Computed values

We ran optB86b-vdW on Rh2Mn2Ca2AsP3 (No. 5) and found that its density of states within about 0.4 eV of the Fermi level is 0.512 states/eV per atom. When InZn3ScO6 (No. 160) (under 8 GPa) is calculated with PBEsol, the volume is 12 Å³ per atom. We ran WC on InGaAsP (Cc) and found that its theoretical band gap is 0.4 eV. We ran MACE-MPA-0 (machine-learned potential) on hexagonal tungsten monocarbide (under +6.75% shear between [0001] and [11-20]) and found that its energy relative to the unstrained cell is 33.10 meV/atom and its shear stress is 14.98 GPa. We ran PET-OMAD-S (machine-learned potential) on GaCu4Sc (No. 216) and found that its longitudinal speed of sound in a polycrystal is 4.957 km/s, its transverse speed of sound in a polycrystal is 2.640 km/s and its elastic Debye temperature is 369.6 K. We ran rMS-RPBEl on HfNbC2 (P-6m2) and found that its formation energy is -0.6 eV per atom. When Au5Hf (No. 189) is calculated with PET-OMat-S (machine-learned potential), the bulk modulus is 139 GPa. When Li3RbCsI5 (No. 8) is calculated with PET-MAD-S 1.6 (machine-learned potential), the volume is 38 Å³ per atom.